Simulation summary

Compound	Space group	System	experimental value	Theory	Remark	Result
thallium antimony telluride (TlSbTe2)	R-3m	(10-11) slab, outermost layer a half layer of Tl, subsurface Te, from the bulk band edges	-	hybrid DFT (HSE06)	-	electron affinity 4.02 eV
Ruddlesden–Popper Ba3Sn2O7(112)	-	outermost layer a half layer of BaO, subsurface Sn	-	DFT (r2SCAN)	-	work function 5.02 eV
YAu3(010)	Pmmn	outermost layer a half layer of YAu, subsurface Au	-	DFT (r2SCAN)	-	shift of the outer Y atoms toward the vacuum, relative to the slab midplane -0.25 Å; shift of the outer Au atoms toward the vacuum, relative to the slab midplane -0.15 Å
Dy3CuGeSe7	P6_3	nitrogen-on-selenium substitution (N_{Se}), direct coordinates 0.09 0.57 0.75, Wyckoff symbol 6c	-	r2SCAN with HSE06 band edges	further charges may be stable	number of unpaired electrons in the 0 charge state 1; number of unpaired electrons in the -1 charge state 0.00
Mg3HgS4	Pmn21	Li on Hg's site, in the growth that favours it most	-	r2SCAN with HSE06 band edges	-	E_form (EF at midgap) 0.37 eV
stannite-type Cu2CdGeTe4	-	cadmium-on-copper antisite (Cd_{Cu}), optimal growth conditions for forming the defect	-	r2SCAN+rVV10 with HSE06 band edges	-	E_form (EF at midgap) 0.45 eV
Hg2BeTe3	Cmc2_1	beryllium-site vacancy (V_{Be})	-	r2SCAN+rVV10 with HSE06 band edges	further charges may be stable	charge-state transition level (0/2−) referenced to the VBM 0.24 eV; charge-state transition level (0/2−) under the CBM 0.98 eV
La4Al2O9(001)	P2_1/c	outermost layer 2 O, subsurface La, La, O, a half layer of O and Al, from the bulk band edges	-	hybrid DFT (HSE06)	-	ionization energy 6.13 eV
Bi2SeS2(0001)	R-3m	outermost layer S, subsurface Bi, from the bulk band edges	-	hybrid DFT (HSE06)	-	electron affinity 5.22 eV
YCuSe2	C2/m	Ni on Cu's site, in the growth that favours it most	-	r2SCAN with HSE06 band edges	-	charge-state +1 formation energy (EF at the VB maximum) 0.22 eV; charge-state 0 formation energy (EF at the VB maximum) 0.72 eV; charge-state -1 formation energy (EF at the VB maximum) 1.86 eV
molybdenum trioxide (MoO3)	Cmcm	(111) slab, outermost layer a half layer of O, subsurface O and O, from the bulk band edges	MoO3 (Pnma): ionisation energy = 9.5 eV	hybrid DFT (HSE06)	-	ionization energy 8.92 eV
baddeleyite (zirconia)	-	complex of a lanthanum-on-zirconium substitution and a nitrogen-on-oxygen substitution (La_{Zr}–N_{O})	-	PBE0	the host may rearrange around La_Zr–N_O(+4)	charge-state transition level (4+/3+) referenced to the VBM 1.49 eV
Ba2CaAl2P4	C2/m	lithium-on-calcium substitution (Li_{Ca})	-	r2SCAN+rVV10 with HSE06 band edges	-	charge-state transition level (1+/1−) referenced to the VBM 0.19 eV; charge-state transition level (1+/1−) under the CBM 0.82 eV
Sc0.875Y0.125AlO3	Pnma	random alloy	-	DFT (r2SCAN)	-	volume 9.4 A^3/atom
Ho2Ni2In(001)	Cmmm	outermost layer 2 Ho, subsurface Ni2In and, on the other side, outermost layer Ni2In, subsurface 2 Ho	-	DFT (r2SCAN)	-	mean surface energy γ 1.54 J m⁻²; mean tensile surface stress averaged over in-plane directions 1.2 N/m
BiZn2VO6(001)	P-1	outermost layer O (out of VO2), subsurface VO (out of VO2) and O	-	DFT (r2SCAN)	-	surface formation energy 0.54 J m⁻²